First-principles data

a shorted capacitor of polar (Pca21) Hf0.5Zr0.5O2 (111) between Rh(111) electrodes, 6 cation planes thick, ordered alloy, fcc Rh strained to fit the film, abrupt single-domain model, polarization counted from cubic fluorite, with 1/2 O removed for each outermost cation at its top interface, polarized away from the top interface by RPBE on r2SCAN+rVV10 geometries (remark: the same calculation in HSE06 missed its lab check) => conduction-band offset from the electrode Fermi level (P away from the interface) 1.60 eV, electron barrier height for polarization directed toward the interface 1.92 eV, Schottky barrier for holes ΦBp (P away from the contact) 2.52 eV, hole barrier Φh at the interface with positive bound polarization charge 2.20 eV